Computed values

C2NZr6 (P-3m1), face: (0 1 2) | r²SCAN | γ_(012) for the most stable termination: 1.78 J/m2 | electron work function ϕ of the (012) facet in its energetically favoured termination: 3.52 eV